Simulation summary

MS-PBEl run on TaRe3S4Te4 (R3m) finished: density of states within about 0.4 eV of the Fermi energy = 0.398 states/eV per atom